Formula  Case  Theory  Remark  Result
SiO2(101) (α-cristobalite, 4.9 single silanols/nm²)  band of the bend of CH bonded to two C and Hf (mixed with the C-C stretch of CH bonded to two C and Hf; the highest in wavenumber of 7 such; 2 modes per cell) at the reacting site after the step O-H* + Hf(MeCp)2Me(OMe) → O-Hf(MeCp)Me(OMe)* + MeCpH, 1.6 nm² cell  r2SCAN+rVV10  such values missed their lab check in r2SCAN+rVV10; the product may have lower forms  harmonic wavenumber of the band's lowest mode 1422 cm-1; harmonic wavenumber of the band's highest mode 1435 cm-1
otherwise H-covered Si(110)  band of the Si-H stretch of SiH bonded to three Si (4 modes per cell) beside the reacting site before the step SiCl4(g) → SiCl3* + Cl* (at two bonded surface atoms (bare Si and bare Si)), 1.3 nm² cell  r2SCAN+rVV10  -  harmonic wavenumber of the band's lowest mode 2134 cm-1; harmonic wavenumber of the band's highest mode 2157 cm-1
hydroxylated m-HfO2(-111) with 2.3 terminal and 2.3 bridging OH groups per nm²  band of the symmetric Hf-O stretch of OH bonded to two Hf (mixed with the symmetric Hf-O stretch of O bonded to two Hf; 3 modes per cell) at the reacting site before the step (O)2HfCl2* + H2O → (O)2HfCl(OH)* + HCl (earlier: HfCl4 binds at O-H and loses Cl as HCl, then the grafted group loses Cl as HCl to another O-H), 1.3 nm² cell  r2SCAN+rVV10  such values missed their lab check in r2SCAN+rVV10; less sure, as it couples to atoms that were held  harmonic wavenumber of the band's lowest mode 475 cm-1; harmonic wavenumber of the band's highest mode 484 cm-1; harmonic wavenumber (as seen by a field normal to the surface) 484 cm-1; harmonic wavenumber (as seen by a field parallel to the surface) 475 cm-1
β-Si3N4(0001) with 6.0 NH2/nm² and 6.0 NH/nm²  band of the rock of NH2 bonded to Si (4 modes per cell) at the reacting site before the step Ru(chd)(CO)3 → Ru(chd)(CO)2* + CO (chd = 1,3-cyclohexadiene), 1.5 nm² cell  r2SCAN+rVV10  such values missed their lab check in r2SCAN+rVV10; less sure, as it couples to atoms that were held  harmonic wavenumber of the band's lowest mode 872 cm-1; harmonic wavenumber of the band's highest mode 908 cm-1; harmonic wavenumber (as seen by a field normal to the surface) 894 cm-1; harmonic wavenumber (as seen by a field parallel to the surface) 882 cm-1
Mo(110) with O occupying threefold hollows at half-monolayer coverage, (2×1)  band of the rock of CH3 bonded to N (mixed with the antisymmetric N-C stretch of CH3 bonded to N; the 3rd highest in wavenumber of 4 such; 2 modes per cell) at the reacting site after the step SiMe3(NMe2) → SiMe3* + NMe2*, 1.1 nm² cell  r2SCAN+rVV10  such values missed their lab check in r2SCAN+rVV10; the product may have lower forms  harmonic wavenumber of the band's lowest mode 1077 cm-1; harmonic wavenumber of the band's highest mode 1105 cm-1